Simulation summary

formula  case  functional  remark  result
dried non-crystalline SiO2 featuring exposed, strained Si sites and free OH groups at an areal density of 1.4 nm⁻²  reaction O-H* + Ru(tmm)(CO)3 → O-Ru(CO)3(tmm·H)* (Ru(tmm)(CO)3 = tricarbonyl(trimethylenemethane)ruthenium) at a full inhibitor layer of butanethiol (bound by BuSH → C4H9S* + H*; 0.7 per nm²), 1.45 nm² cell  optB88-vdW//r2SCAN+rVV10  not checked against measurements; from a constrained structure, not a true saddle; one patch of a glass that a learned potential made; the slab has a lower form; the true top may be higher  energy of the transition state with respect to the separated reactants 0.23 eV; inhibitor-induced shift in transition-state energy (inhibited minus uninhibited surface, each at its best site) 0.28 eV
bare (110) face of molybdenum  reaction [C4H9S]* + MoO2Cl2 → Cl* + [C4H9S]MoO2Cl* at a full inhibitor layer of butanethiol (bound by BuSH → C4H9S* + ½ H2; 5.9 per nm²), less one molecule per cell,, 1.54 nm² cell  r2SCAN+rVV10  not checked against measurements; the top may be a constrained point on the way into the layer; the top of the way in, as none of the reaction's own was located  energy of the transition state with respect to the separated reactants -0.23 eV
bare (110) face of tungsten  reaction [C6H5N]H* + Mo(NMe2)4 → [C6H5N]Mo(NMe2)3* + HNMe2 (Mo(NMe2)4 = tetrakis(dimethylamido)molybdenum) at a full inhibitor layer of aniline (bound by aniline → C6H6N* + ½ H2; 2.7 per nm²), 1.48 nm² cell, gas at 10 Pa  transition-state theory on rev-vdW-DF2//r2SCAN+rVV10  not checked against measurements; with estimated vibrations  lg(k/s⁻¹) for the reaction starting from the adsorbed state, 250 °C -4.4
TiN(100) (clean surface)  reaction Ru(tmm)(CO)3 → Ru(tmm)(CO)2* + CO* (Ru(tmm)(CO)3 = tricarbonyl(trimethylenemethane)ruthenium) at a full inhibitor layer of octylphosphonic acid (bound by OctPO3H2 → PC8H18O3* + ½ H2; 5.0 per nm²), less one molecule per cell,, 1.78 nm² cell, gas at 10 Pa  transition-state theory on rev-vdW-DF2//r2SCAN+rVV10  not checked against measurements; from a constrained structure, not a true saddle; with estimated vibrations  log10 of the probability of reaction per gas-surface collision at 250 °C -38.2
(-111) facet of monoclinic HfO2 bearing 2.3 terminal and 2.3 bridging hydroxyl (OH) groups per square nanometer  MoO2Cl2 adsorbed on a full inhibitor layer of aniline (bound by aniline + OH* → C6H6N* + H2O; 4.6 per nm²), 1.31 nm² cell  r2SCAN+rVV10  -  minimum interatomic distance between Mo of the adsorbed molecule and H of the inhibitor layer 3.12 Å; z-position of the precursor Mo relative to the top heavy atom of the undisturbed layer 2.9 Å; Bader net charge of the adsorbate -0.03 e
bare (111) face of copper  reaction Ru(acac)2(CO)2 → Ru(acac)(CO)2* + acac* (Ru(acac)2(CO)2 = bis(acetylacetonato)dicarbonylruthenium), 1.48 nm² cell  optB88-vdW//r2SCAN+rVV10  r2SCAN+rVV10 missed its lab check on barriers; a higher saddle may lie on the way  energy of the transition state with respect to the separated reactants -1.13 eV
bare (0001) face of ruthenium  reaction [C4H9S]* + SiH(NMe2)3 → NMe2* + [C4H9S]SiH(NMe2)2 (SiH(NMe2)3 = tris(dimethylamino)silane) at a full inhibitor layer of butanethiol (bound by BuSH → C4H9S* + ½ H2; 5.7 per nm²), 1.57 nm² cell, gas at 10 Pa  transition-state theory on rev-vdW-DF2//r2SCAN+rVV10  not checked against measurements; from a constrained structure, not a true saddle; the final products' energy is unknown; with estimated vibrations  log10 of the site-normalized net reaction rate in s⁻¹ at 150 °C, with competing channels neglected -77.7; log10 of the site-normalized net reaction rate in s⁻¹ at 250 °C, with competing channels neglected -63.6; log10 of the site-normalized net reaction rate in s⁻¹ at 350 °C, with competing channels neglected -54.0